Simulation summary

compound  system  functional  remark  initial-state Zn 1s XPS shift (std. dev. over atoms) [eV]  lowest initial-state Zn 1s core-level shift (CLS) with respect to the mean binding energy [eV]  max. initial-state Zn 1s BE shift (vs. the mean of these Zn atoms) [eV]
amorphous InGaZnO$_{4}$ generated with a cooling rate of 270 K/ps  24 Zn atoms, defect-free quenched configuration #5  r²SCAN  not checked against measurements; a learned potential made the glass  0.32  -0.79  0.64